Formula; Space group; System; Theory; Result; observed
fluorite-type CoSi2; -; (001) plane strained biaxially by +0.8%; PBEsol; "crystal density 5.064 g/cm^3; mean nearest-neighbour (NN) spacing 2.306 Å; minimum distance from Co to its nearest neighbors 2.306 Å; maximum distance from Co to its first-shell neighbors 2.306 Å; lattice strain Δd/d0 of the (001) planes -0.930 %"; unstrained CoSi2 (cubic, Fm-3m): density 4.9 g/cm³ (298 K)
LiNiP; Pnma, orthorhombic; -; PBE; "crystal density 4.269 g/cm^3; mean nearest-neighbour (NN) spacing 2.360 Å; length of lattice vector a 6.203 Å; b-axis length 3.737 Å; c 6.484 Å; mean distance between the lithium site and the 13 closest atoms 2.740 Å"; -
PdTe2; Pa-3, cubic; -; PBE; "crystal density 8.037 g/cm^3; mean nearest-neighbour (NN) spacing 2.765 Å; length of lattice vector a 6.686 Å; mean distance between the tellurium site and the 4 closest atoms 2.819 Å"; PdTe2 (CdI2 type, P-3m1): density 8.29 g/cm³ (polycrystal)
AlNbC2; P3m1, trigonal; -; PBEsol; "crystal density 5.072 g/cm^3; mean nearest-neighbour (NN) spacing 2.036 Å; length of lattice vector a 3.420 Å; c 13.95 Å; first-shell ⟨d⟩ at the Nb site 2.128 Å"; -
CrMnS2; Imm2, orthorhombic; -; PBE; "crystal density 4.546 g/cm^3; mean nearest-neighbour (NN) spacing 2.467 Å; length of lattice vector a 3.534 Å; b-axis length 11.46 Å; c 6.168 Å; mean distance between the sulfur site and the 6 closest atoms 2.501 Å"; -
TiTaC2; R3m, rhombohedral; -; PBE; "crystal density 7.665 g/cm^3; mean nearest-neighbour (NN) spacing 2.063 Å; length of lattice vector a 3.386 Å; c 16.55 Å; mean distance between the tantalum site and the 4 closest atoms 2.078 Å"; -
Cs2PtI6; Fm-3m; +2.4% biaxial strain in the (001) plane; r²SCAN; "crystal density 5.133 g/cm^3; mean nearest-neighbour (NN) spacing 3.012 Å; minimum distance from Cs to its nearest neighbors 4.096 Å; maximum distance from Cs to its first-shell neighbors 4.190 Å; lattice strain Δd/d0 of the (001) planes -2.560 %"; -
CaB12Si; P4/mmm, tetragonal; -; PBEsol; "crystal density 2.345 g/cm^3; mean nearest-neighbour (NN) spacing 1.853 Å; length of lattice vector a 4.123 Å; c 8.243 Å; mean distance between the calcium site and the 24 closest atoms 3.033 Å"; -
VFeB8; P2/m, monoclinic; -; PBEsol; "crystal density 4.376 g/cm^3; mean nearest-neighbour (NN) spacing 1.792 Å; length of lattice vector a 4.640 Å; b-axis length 2.923 Å; c 5.408 Å; lattice parameter β (conventional cell) 90.06 degrees"; -
Sr2HfSnO6; I4/m, tetragonal; -; PBE; "crystal density 6.831 g/cm^3; mean nearest-neighbour (NN) spacing 2.188 Å; length of lattice vector a 5.769 Å; c 8.304 Å; mean distance between the hafnium site and the 6 closest atoms 2.077 Å"; -
TaSnS3Te; P3m1, trigonal; -; PBE+D3(BJ); "crystal density 6.579 g/cm^3; mean nearest-neighbour (NN) spacing 2.596 Å; length of lattice vector a 3.528 Å; c 12.25 Å; mean distance between the tin site and the 6 closest atoms 2.607 Å"; -
hexagonal close-packed Ni; -; starting from hexagonal close packing; PBEsol; "crystal density 9.375 g/cm^3; mean nearest-neighbour (NN) spacing 2.444 Å; length of lattice vector a 2.444 Å; c 4.020 Å; shortest interatomic distance involving Ni 2.444 Å"; "a = 2.5, c = 4.09 Å (α, hcp); Ni (α): density 8.9 g/cm³ (293 K)"